compound  symmetry  system  functional  remark  result
ordered Hf1.5Ti1.5N2  R32  at 8 GPa  vdW-DF-cx  -  average DOS within approximately ±0.2 eV of the Fermi level 0.393 states/eV per atom
ε-Ag3Sn  Pmmn  -0.75% biaxial strain in the (001) plane  PBE  -  average DOS within approximately ±0.2 eV of the Fermi level 0.298 states/eV per atom; avg. in-plane stress (+ = tension) -0.476 GPa
ordered Ge0.2Sn0.8C  R3m  -  r2SCAN+rVV10  -  average DOS within approximately ±0.2 eV of the Fermi level 0.185 states/eV per atom
VTaSi2  R-3m  -  PBE  -  average DOS within approximately ±0.2 eV of the Fermi level 0.807 states/eV per atom; mean Fermi velocity ⟨v_F⟩ 3.455 10⁵ m/s
Cu2SiPAs  P4mm  -  SCAN  doubtful  average DOS within approximately ±0.2 eV of the Fermi level 0.296 states/eV per atom
TiWCN  R3m  on the lattice of TiNbCN  PBE  -  average DOS within approximately ±0.2 eV of the Fermi level 0.350 states/eV per atom; mean Fermi velocity ⟨v_F⟩ 5.903 10⁵ m/s
AgNiCu2  R-3m  on the lattice of CoNiCu2  LDA  -  average DOS within approximately ±0.2 eV of the Fermi level 0.457 states/eV per atom; mean Fermi velocity ⟨v_F⟩ 6.061 10⁵ m/s
γ-titanium monohydride  P42/mmc  -  r²SCAN  -  average DOS within approximately ±0.2 eV of the Fermi level 0.467 states/eV per atom; mean Fermi velocity ⟨v_F⟩ 2.853 10⁵ m/s